Simulation summary

We ran transition-state theory on optB88-vdW//r²SCAN+rVV10 on H2 adsorbed on amorphous HfO2 with 6.7 OH/nm² after ruthenocene reacts as O-H* + RuCp2 → O-Ru(C5H5)* + CpH (in-plane cell area 1.19 nm², pressure of the gas 10 Pa) (remark: not checked against measurements; one patch of a glass that a learned potential made; the reference surface relaxed to a lower form) and found that its common logarithm of the fraction of sites occupied by the intact molecule at equilibrium at 250 °C, disregarding reactions is -9.3.
We ran transition-state theory on optB88-vdW//r²SCAN+rVV10 on the reaction O-[C3H9Si]* + Cu(dmap)2 → O-Cu(dmap)* + [C3H9Si]dmap (Cu(dmap)2 = bis(1-dimethylamino-2-propoxo)copper) at a full inhibitor layer of (dimethylamino)trimethylsilane (bound by SiMe3(NMe2) + H* → SiC3H9* + C2H7N; 2.8 per nm²) on amorphous SiO2 with 4.1 OH/nm² (in-plane cell area 1.45 nm², pressure of the gas 10 Pa) (remark: not checked against measurements; an unconfirmed saddle; crowded by its periodic images; one patch of a glass that a learned potential made; the slab has a lower form; with estimated vibrations) and found that its log10(net TOF / s⁻¹) at 150 °C, without competing reactions is -23.8, its log10(net TOF / s⁻¹) at 250 °C, without competing reactions is -20.3 and its log10(net TOF / s⁻¹) at 350 °C, without competing reactions is -17.8.
We ran transition-state theory on r²SCAN+rVV10 on tetrakis(dimethylamido)hafnium adsorbed on a full inhibitor layer of CF3C2H4SH (bound by CF3C2H4SH → C3H4SF3* + ½ H2; 6.1 per nm²) on clean (110) surface of tungsten (in-plane cell area 1.48 nm², pressure of the gas 10 Pa) (remark: not checked against measurements; with estimated vibrations) and found that its common logarithm of the fraction of sites occupied by the intact molecule at equilibrium at 250 °C, disregarding reactions is -10.3.
We ran transition-state theory on rev-vdW-DF2//r²SCAN+rVV10 on the reaction Cu(hfac)2 → Cu(hfac)* + hfac* (Cu(hfac)2 = bis(hexafluoroacetylacetonato)copper) at a full inhibitor layer of aniline (bound by aniline → C6H6N* + ½ H2; 5.4 per nm²), less one molecule per cell, on bare Cu(111) (1.48 nm² cell, gas at 10 Pa) (remark: not checked against measurements; a lower path may exist; crowded by its periodic images; from a constrained structure, not a true saddle; other bonds change too; with estimated vibrations) and found that its log10 of the first-order rate constant for reaction of the adsorbed species, in s⁻¹, at 250 °C is -38.0.